Ba3Mg3In2Ga (P-62m) / GGA-PBEsol / E_form: -0.3 eV per atom
RuO2 (P42/mnm), +2.25% shear strain between [100] and [001] / OFR2 / R at 589 nm: 43.35 % / index of refraction at 589 nm: 0.635 / k (589 nm): 1.345 / index of refraction at 193 nm: 2.253 / k (193 nm): 1.323
Cs2HfClBr5 (I4mm), on the lattice of Cs2TiClBr5 / HSE / theoretical Eg^dir: 4.373 eV
Bi2SnCd (Fm-3m, no. 225), at 6 GPa / r²SCAN / lattice parameter a: 7.475 angstrom / density ρ: 10.32 g/cm^3 / average nearest-neighbor distance ⟨dNN⟩: 3.237 angstrom / min. Bi–1NN distance: 3.237 angstrom / largest Bi–ligand distance in the first coordination shell: 3.237 angstrom / change in cell volume: -9.023 %